DFT results

GeMgTa (P4/nmm) was studied in r²SCAN, where its resistivity times mean free path, ρλ (along c) equals 95.90 10⁻¹⁶ Ω m².

AgCl4Cs5 (I4/mmm) (uniaxially strained by +0.8% along [001]) was studied in HSE, where its calculated band gap equals 1.89 eV.

Within GGA-PBEsol, GeSiTa2Zr2 (P4mm) is found to have a volume of 17.5 Å³/atom.

Ca2Se3Sr (P-3m1) (lattice fixed to that of SrCa2S3) was studied in DFT-LDA, where its calculated smallest direct gap equals 2.644 eV.

Cu2LiPtTi8 (C2/m) was studied in HSE, where its density of states within about 0.4 eV of the Fermi level equals 0.454 states/eV per atom, its highest zone-centre vibration of the computed cell equals 472.1 cm⁻¹ and its energy of mixing from Ti4LiCu and Ti4PtCu in the Cmmm structure equals 3.559 meV/atom.

CNRb (Pmmn) was studied in revPBE0, where its volume equals 28.5 Å³/atom.

CaCuP (P6_3/mmc) was studied in PET-OMat-S (machine-learned potential), where its volume equals 18.5 Å³/atom.

Within r2SCAN+rVV10, VPb2I6 (C2/m) is found to have a lowest optical phonon at the zone centre (negative if imaginary) of 14.00 cm⁻¹.